DFT results

NaFe2(AsO4)(SO4)2 [P-1, #2], neutral oxygen vacancy
functional: r²SCAN+rVV10
change in net magnetic moment per vacancy: 0.00 Bohr magnetons

Sc2CO [I4_1/amd, #141]
functional: RPBE
N adsorption energy (RPBE): -0.44 eV

PtAg3 [Pm-3m, #221], (110) slab
functional: DFT-r2SCAN
electron work function: 4.6 eV

CaNi [P6_3/mmc, #194]
functional: r²SCAN+rVV10
remark: the magnetic order is undecided
total magnetic moment per atom: 0.1 μB/atom

PbPd7BrF15 [R3, #146]
functional: r²SCAN0
remark: the magnetic order is undecided
maximum on-site magnetic moment: 1.53 Bohr magnetons
saturation magnetization: 0.07 T
E(lowest non-FM order) − E(FM): -33 meV per magnetic atom

TiTaCr2C3 [Cm, #8]
functional: DFT-PBEsol
bulk elastic modulus: 250 GPa

CsSr2LaMg8Al8N16 [I4/m, #87]
functional: DFT-r2SCAN
modulus of elasticity in shear: 84 GPa
E: 209 GPa

Ga7AlSb8 [F-43m, #216]
functional: r²SCAN+rVV10
modulus of elasticity in shear: 34 GPa
E: 86 GPa

TaIr2AlSb2 [I-42d, #122], (213) slab
functional: r²SCAN+rVV10
surface formation energy: 1.9 J/m^2

Ti3SnN2 [P6_3/mmc, #194], (10-12) slab
functional: DFT-r2SCAN
surface formation energy: 1.3 J/m^2

WMoO6 [P2_1, #4]
functional: r²SCAN+U
enthalpy of formation: -2.0 eV/atom

HfIr3 [P6_3/mmc, #194]
functional: r²SCAN, from the Fermi surface
average unscreened plasma frequency: 4.67 eV

Mn3Co [P4/mmm]
functional: DFT-r2SCAN
maximum on-site magnetic moment: 3.57 Bohr magnetons
saturation magnetization: 1.06 T
abs((N_↑ − N_↓)/(N_↑ + N_↓)) at E_F: 6 %
E(lowest non-FM order) − E(FM): -226 meV per magnetic atom

KCa6V4O17 [R-3m, #166]
functional: r²SCAN+U
remark: the magnetic order is undecided
total magnetic moment per atom: 0.0 μB/atom

zinc-blende MgSe
functional: r²SCAN+rVV10
total magnetic moment per atom: 0.0 μB/atom

CsZr18Si18Te18 [I4/mmm, #139]
functional: r²SCAN+rVV10
modulus of elasticity in shear: 20 GPa
E: 46 GPa

perovskite YScO3
functional: G0W0 from r²SCAN
electron energy at the onset of rapid impact ionization from G0W0: 9.4 eV
onset of fast hole impact ionization (II) in one-shot GW: 15.9 eV
one-shot GW lifetime of electrons 15 eV above the bottom of the conduction band: 0.80 fs
calculated G0W0 quasiparticle gap used in the ionisation rate calculation: 7.15 eV
measured: YScO3 (phase not stated): band gap 5.8 eV (film, co-sputtered on Ge)

Ba4Sr5B6N12 [P-43m, #215]
functional: DFT-r2SCAN
bulk elastic modulus: 71 GPa

CoPtGe2 [P2_1/m, #11], slab: large
functional: DFT-r2SCAN
hydrogen adsorption energy calculated with the r²SCAN functional: -0.31 eV
sulfur adsorption energy calculated with the r²SCAN functional: -1.04 eV
r2SCAN-calculated ΔΔE_ads(H − S): 0.73 eV

Sr3(BO3)2 [R-3c, #167]
functional: DFT-r2SCAN
calculated minimum direct band gap: 5.21 eV

BaCuGe [Pnma, #62], (201) slab
functional: DFT-r2SCAN
surface formation energy: 0.6 J/m^2

RbGaPo2 [I4/mcm, #140]
functional: DFT-HSE06
cell volume per atom: 38 Å^3/atom

LiInF4 [Pbcn, #60]
functional: DFT-r2SCAN
modulus of elasticity in shear: 37 GPa
E: 96 GPa

hollandite TiO2
functional: r²SCAN+U
mean surface energy of the equilibrium morphology: 0.58 J/m^2
fractional area of the dominant set of symmetry-equivalent faces on the Wulff polyhedron: 69 %
degree of flatness of the equilibrium particle shape: 1
crystal elongation from the Wulff construction: 1.94
sphericity of the Wulff shape: 0.83
5 nm particle formation energy: -3.169 eV/atom
measured: TiO2 (rutile, P42/mnm): mean surface energy 2.2 J/m² (surface enthalpy)